{"formula": "ZnMnTe2", "sg": "No. 164", "xc": "MACE-MPA-0 (machine-learned potential)", "elastic stiffness constant C44 [GPa]": 8.26}
{"formula": "GaIn2AsSb2", "sg": "No. 156", "xc": "PET-OMat-S (machine-learned potential)", "elastic stiffness constant C44 [GPa]": 19.42, "Poisson's ratio ν_H in the Hill approximation": 0.278, "Vickers hardness predicted by an empirical model [GPa]": 3.238, "isotropic aggregate V_P [km/s]": 3.615, "shear sound speed (polycrystalline) [km/s]": 2.006, "Debye temperature from elastic constants [K]": 209.3}
{"formula": "Zn3Hg2S4Se", "sg": "No. 160", "xc": "PET-MAD-S 1.6 (machine-learned potential)", "elastic stiffness constant C44 [GPa]": 18.87, "Poisson's ratio ν_H in the Hill approximation": 0.343, "isotropic aggregate V_P [km/s]": 3.957, "shear sound speed (polycrystalline) [km/s]": 1.935, "Debye temperature from elastic constants [K]": 228.6}
{"formula": "NiCeAs", "sg": "No. 194", "xc": "PBEsol", "elastic stiffness constant C44 [GPa]": 59.25, "largest on-site spin moment [μB]": 0.587, "Poisson's ratio ν_H in the Hill approximation": 0.298, "isotropic aggregate V_P [km/s]": 4.786, "shear sound speed (polycrystalline) [km/s]": 2.565, "Debye temperature from elastic constants [K]": 322.4}
{"formula": "Hf2GeSiO8", "sg": "I-4", "xc": "PBE", "elastic stiffness constant C44 [GPa]": 72.08, "Poisson's ratio ν_H in the Hill approximation": 0.315, "isotropic aggregate V_P [km/s]": 6.612, "shear sound speed (polycrystalline) [km/s]": 3.439, "Debye temperature from elastic constants [K]": 526.4}
{"formula": "PbSi2GeSn2", "sg": "No. 156", "xc": "PET-OMat-S (machine-learned potential)", "elastic stiffness constant C44 [GPa]": 25.12, "highest Γ-point phonon frequency of the simulation cell [cm-1]": 315.6, "ΔH_mix relative to Si3GeSn2 (P3m1) and Pb3GeSn2 (P3m1) [meV atom⁻¹]": 60.23}
{"formula": "ordered Sn0.5Ge0.3Si0.2", "sg": "No. 160", "xc": "GFN1-xTB (tight binding)", "elastic stiffness constant C44 [GPa]": 14.71, "Poisson's ratio ν_H in the Hill approximation": 0.337, "Vickers hardness predicted by an empirical model [GPa]": 2.927}
{"formula": "AgCo", "sg": "No. 187", "xc": "EAM (force field)", "elastic stiffness constant C44 [GPa]": 37.50}
{"formula": "RuLaSr2O6", "sg": "No. 148", "xc": "MACE-MPA-0 (machine-learned potential)", "elastic stiffness constant C44 [GPa]": 30.23, "highest Γ-point phonon frequency of the simulation cell [cm-1]": 690.7, "Poisson's ratio ν_H in the Hill approximation": 0.361, "isotropic aggregate V_P [km/s]": 5.373, "shear sound speed (polycrystalline) [km/s]": 2.505, "Debye temperature from elastic constants [K]": 339.6}
{"formula": "ScInGa2O6", "sg": "R3", "xc": "SevenNet-l3i5 (machine-learned potential)", "elastic stiffness constant C44 [GPa]": 58.56, "highest Γ-point phonon frequency of the simulation cell [cm-1]": 607.6, "ΔH_mix relative to ScIn3O6 (R3) and ScGa3O6 (R3) [meV atom⁻¹]": 9.996, "Poisson's ratio ν_H in the Hill approximation": 0.319, "isotropic aggregate V_P [km/s]": 6.526, "shear sound speed (polycrystalline) [km/s]": 3.364}
{"formula": "Sc2OSSe", "sg": "No. 186", "xc": "SevenNet-0 (machine-learned potential)", "elastic stiffness constant C44 [GPa]": 28.82}
{"formula": "NaLiTa2O6", "sg": "R3", "xc": "SevenNet-l3i5 (machine-learned potential)", "elastic stiffness constant C44 [GPa]": 58.29, "Poisson's ratio ν_H in the Hill approximation": 0.241, "isotropic aggregate V_P [km/s]": 5.250, "shear sound speed (polycrystalline) [km/s]": 3.068, "Debye temperature from elastic constants [K]": 446.2}